Computed values

propene adsorbed on α-cristobalite SiO2(101) with 4.9 single silanols per nm², coverage 0.61 per nm², intact
functional: HSE06-D3//r2SCAN+rVV10
remark: the same calculation in r2SCAN+rVV10 missed its lab check
energy of adsorption, negative when adsorption is favorable: -0.49 eV

adsorbed AlCl3 on bare Mo(110), molecular adsorption, coverage 0.89 nm⁻²
functional: r2SCAN+rVV10
remark: this method missed its lab check; counts from the monomer, though the vapour can be largely dimers; at best metastable, as a reacted form is lower in r2SCAN+rVV10
energy of adsorption, negative when adsorption is favorable: -2.75 eV

CoCp2 adsorbed on TiN(111), with a full layer of NH in the places of the next N, coverage 1.08 per nm², intact
functional: r2SCAN+rVV10
remark: not checked against measurements; an idealized termination
energy of adsorption, negative when adsorption is favorable: -0.60 eV

Si$_{2}$Cl$_{6}$ on non-crystalline Si$_{3}$N$_{4}$ with surface densities of 4.3 NH$_{2}$ and 4.3 NH per nm², coverage 0.86 per nm², intact
functional: ωB97M-V//r2SCAN+rVV10
remark: not checked against measurements; one small patch, and a learned potential made the glass; the surface is metastable, as it has a lower form
energy of adsorption, negative when adsorption is favorable: -1.19 eV

RuCp2 adsorbed on hydroxylated wurtzite ZnO(0001), with 5.6 bridging OH per nm², coverage 0.92 per nm², intact
functional: RPBE-D3//r2SCAN+rVV10
remark: not checked against measurements; the slab has an unscreened polarization field
energy of adsorption, negative when adsorption is favorable: -0.82 eV

HNMe2 adsorbed on fluorinated monoclinic HfO2(001), with 7.6 bridging F per nm², coverage 0.95 per nm², intact
functional: HSE06-D3//r2SCAN+rVV10
remark: not checked against measurements; one of several forms of this termination; the surface is metastable, as it has a lower form
energy of adsorption, negative when adsorption is favorable: -1.74 eV

HfI$_{4}$ adsorption complex on OH-covered amorphous Al$_{2}$O$_{3}$, with 7.2 OH groups/nm², coverage 0.90 per nm², intact
functional: ωB97M-V//r2SCAN+rVV10
remark: not checked against measurements; one small patch, and a learned potential made the glass; the surface is metastable, as it has a lower form; a bond of the surface opens
energy of adsorption, negative when adsorption is favorable: -2.69 eV

NH$_{2}$ over chlorinated rutile TiO$_{2}$(110) bearing Cl at 2.6 nm⁻² in terminal and 2.6 nm⁻² in bridging sites, coverage 0.87 per nm², intact
functional: HSE06-D3//r2SCAN+rVV10
remark: not checked against measurements; depends on the slab's thickness
energy of adsorption, negative when adsorption is favorable: -1.48 eV